Calculated properties

Crystal & Space group & Case & Theory & Result \\
\hline
ZnTi$_6$N$_4$ (130) surface & Cmcm, #63 & top layer 2 Zn, then 3 Ti and, on the other side, top layer 3 Ti, then 2 N & r2SCAN & mean specific surface energy 1.92 J/m^2; directionally averaged mean tensile surface stress f 3.0 N/m \\
spinel CuCr$_2$Se$_4$ (110) surface & - & top layer Se, then Cr and, on the other side, top layer CuCrSe$_2$, then Se & r2SCAN & mean specific surface energy 0.85 J/m^2; directionally averaged mean tensile surface stress f 0.6 N/m \\
CoNi$_5$ (001) surface & C2/m, #12 & top layer Ni, then Ni, Ni and Co and, on the other side, top layer Ni, then Ni and Co & r2SCAN & mean specific surface energy 2.49 J/m^2; directionally averaged mean tensile surface stress f 2.1 N/m \\
SrRh$_2$F$_{11}$ (110) surface & I4/mcm, #140 & top layer RhF$_4$, then F and, on the other side, top layer 4 F, then Rh$_2$F$_4$ & r2SCAN & mean specific surface energy 0.34 J/m^2; directionally averaged mean tensile surface stress f 0.2 N/m \\
In$_4$GeS$_3$ (001) surface & I4/mmm, #139 & top layer In$_2$S$_2$, then In$_2$GeS and, on the other side, top layer In$_2$GeS, then In$_2$S$_2$ & r2SCAN & mean specific surface energy 0.34 J/m^2; directionally averaged mean tensile surface stress f 1.3 N/m \\
FeGa$_4$Al (001) surface & I4/mcm, #140 & top layer Al, then 2 Ga and, on the other side, top layer 2 Ga, then Fe & r2SCAN & mean specific surface energy 1.14 J/m^2; directionally averaged mean tensile surface stress f 0.8 N/m \\
La$_5$Gd$_3$O$_{12}$ (01$\bar{1}$) surface & P1, #1 & top layer O, then LaO$_2$ and, on the other side, top layer LaO, then O & r2SCAN & mean specific surface energy 0.98 J/m^2; occupied surface-state energy referenced to the valence band top 0.19 eV; unoccupied surface-state position below the conduction band edge 0.50 eV; directionally averaged mean tensile surface stress f 0.4 N/m \\
Sr$_2$RhO$_4$ (distrontium rhodate) & I4/mmm, #139 & (101)-oriented surface, top layer O, then Sr and, on the other side, top layer Sr, then O & r2SCAN & mean specific surface energy 1.33 J/m^2; directionally averaged mean tensile surface stress f 0.8 N/m \\
CeErS$_3$ (001) surface & P2$_1$/m, #11 & top layer Ce, then S and, on the other side, top layer S, then Er & r2SCAN & mean specific surface energy 0.67 J/m^2; directionally averaged mean tensile surface stress f 0.7 N/m \\
Ta$_6$C$_3$N (01$\bar{1}$2) surface & R3, #146 & top layer 2 Ta, then 2 C and, on the other side, top layer 2 Ta, then CN & r2SCAN & mean specific surface energy 2.61 J/m^2; directionally averaged mean tensile surface stress f 2.4 N/m \\
EuRhGe$_3$ (101) surface & I4mm, #107 & top layer Ge, then Ge and Rh and, on the other side, top layer Eu, then Ge & r2SCAN & mean specific surface energy 1.11 J/m^2; directionally averaged mean tensile surface stress f 1.2 N/m \\
ZrNb$_3$(PO$_4$)$_6$ (01$\bar{1}$5) surface & R3, #146 & top layer PO, then 2 O and, on the other side, top layer O, then O and NbO & r2SCAN & mean specific surface energy 0.99 J/m^2; directionally averaged mean tensile surface stress f 1.4 N/m \\
YZrAs$_2$ (10$\bar{1}$1) surface & R$\bar{3}$m, #166 & top layer Y, then As and, on the other side, top layer As, then Zr & r2SCAN & mean specific surface energy 1.50 J/m^2; directionally averaged mean tensile surface stress f 0.8 N/m \\
LaGeBO5 & P31 & (10-10) surface, ending in O over O, LaGe and O & r2SCAN & mean specific surface energy 0.97 J/m^2; occupied surface-state energy referenced to the valence band top 0.59 eV; directionally averaged mean tensile surface stress f 2.0 N/m \\
BaPtGe$_3$ (001) surface & I4mm, #107 & top layer Ba, then Ge and, on the other side, top layer Pt, then 2 Ge & r2SCAN & mean specific surface energy 1.00 J/m^2; directionally averaged mean tensile surface stress f 0.1 N/m \\
ZrNi4In & F-43m & (111) surface, ending in half a plane of In over Ni and, on the other side, ending in half a plane of In over 3 Ni & r2SCAN & mean specific surface energy 1.99 J/m^2; directionally averaged mean tensile surface stress f 2.5 N/m \\
Ca$_3$Pd$_7$Si$_4$ (001) surface & C2/m, #12 & top layer Si, then PdSi and, on the other side, top layer Pd, then Ca & r2SCAN & mean specific surface energy 1.21 J/m^2; directionally averaged mean tensile surface stress f -0.3 N/m \\
La2IrPdAs2O2 & P-4m2 & (100) surface, ending in LaIrAsO over LaPdAsO and, on the other side, ending in LaPdAsO over LaIrAsO & r2SCAN & mean specific surface energy 0.83 J/m^2; directionally averaged mean tensile surface stress f 0.9 N/m \\
WMnIr$_6$ (100) surface & P4/mmm, #123 & top layer MnIr, then 2 Ir and, on the other side, top layer 2 Ir, then WIr & r2SCAN & mean specific surface energy 2.92 J/m^2; directionally averaged mean tensile surface stress f 2.6 N/m \\
BiMgO$_3$ (0001) surface & R3, #146 & top layer Bi, then 3 O & r2SCAN & mean specific surface energy 0.54 J/m^2; directionally averaged mean tensile surface stress f 3.0 N/m \\
filled skutterudite LaRu4As12 & Im-3 & (211) surface, ending in As over LaRu (out of LaRu2) and As and, on the other side, ending in Ru (out of LaRu2) over As & r2SCAN & mean specific surface energy 1.42 J/m^2; directionally averaged mean tensile surface stress f 0.1 N/m \\
Th3P4-type La$_3$Te$_4$ (110) surface & - & top layer La, then Te and, on the other side, top layer Te, then La & r2SCAN+rVV10 & mean specific surface energy 0.76 J/m^2; directionally averaged mean tensile surface stress f 0.2 N/m \\
SrNiGe3 & I4mm & (001) surface, ending in Sr over Ge and, on the other side, ending in Ni over 2 Ge & r2SCAN & mean specific surface energy 1.05 J/m^2; directionally averaged mean tensile surface stress f 0.1 N/m \\
ordered Ga$_{0.875}$Al$_{0.125}$P (110) surface & F$\bar{4}$3m, #216 & top layer Ga$_4$P$_4$, then Ga$_3$AlP$_4$ and, on the other side, top layer Ga$_3$AlP$_4$, then Ga$_4$P$_4$ & r2SCAN & mean specific surface energy 0.93 J/m^2; unoccupied surface-state position below the conduction band edge 0.48 eV; directionally averaged mean tensile surface stress f 0.6 N/m \\